{"formula": "oxygen on the (0001) face of rhenium subjected to -4% strain", "xc": "PET-MAD (a learned potential)", "energy of adsorption of oxygen at 1/4 ML surface coverage [eV]": -4.51, "differential O chemisorption energy (1/4 → 1/2 ML) [eV]": -4.37, "differential Ead of O (θ from 1/2 to 1 ML) [eV]": -3.67, "perpendicular O vibrational frequency at 1/4 ML [cm^-1]": 572}
{"formula": "Σ3 twist (110) copper grain boundary with an impurity C atom occupying interstice 1", "xc": "LDA (VASP, on a learned potential's structure)", "mean segregation energy ΔE_seg per point defect [eV]": -0.695, "grain boundary formation energy [J m⁻²]": 0.454}
{"formula": "antimony migration along the Ge-O-Sn bridge with germanium and tin each in place of one Si⁴⁺ in model A of amorphous SiO2 (across 18: Si-O-Si angle of 132°)", "xc": "HSE06 (VASP, on relaxed structures)", "energy of formation relative to the atom in the silicon crystal [eV]": 1.60, "energy difference for the hop (final minus initial) [eV]": -1.26}
{"formula": "C2F4-loss channel of (H3C)3Si–CF2CF3", "xc": "ωB97M-V (PySCF, def2-TZVPD)", "energy barrier [eV]": 2.461, "ΔE_rxn [eV]": 0.229}
{"formula": "osmium (0001) surface with adsorbed O atoms", "xc": "HSE06 (VASP)", "energy of adsorption of oxygen at 1/4 ML surface coverage [eV]": -2.36, "work-function change Δφ at 1/4 monolayer [eV]": 0.037}
{"formula": "S substituting for Si in atomic layer 1 of the interface between amorphous Ti0.50Si0.50 and Si (site 3, coordinated by 6 Ti and 2 Si, sample 11)", "xc": "HSE06 + SOC", "bulk-to-site segregation energy [eV]": -2.87, "ΔΦBn [eV]": 0.169}
{"formula": "substitutional Sb on Si site 10 (7 Ti and 1 Si neighbors) in the film of the amorphous Ti0.50Si0.50/Si contact (sample 23)", "xc": "r²SCAN (VASP, relaxed, spin orbit: False)", "bulk-to-site segregation energy [eV]": -1.06, "ΔΦBn [eV]": -0.0195, "excess volume introduced by the dopant [Å³]": 3.32}
{"formula": "oxygen on a monolayer of V on Zn on Cu(111) at -2% strain", "xc": "PET-MAD (a learned potential)", "energy of adsorption of oxygen at 1/4 ML surface coverage [eV]": -5.83, "differential O chemisorption energy (1/4 → 1/2 ML) [eV]": -5.47, "differential Ead of O (θ from 1/2 to 1 ML) [eV]": -3.42, "perpendicular O vibrational frequency at 1/4 ML [cm^-1]": 592}